- Cs₂SrF₄ [I4/mmm], +1% biaxial strain in the (001) plane, other dimensions held: GGA-PBEsol E_strain 1.154 meV per atom, average in-plane stress (σ_xx + σ_yy)/2 (tensile > 0) 0.766 GPa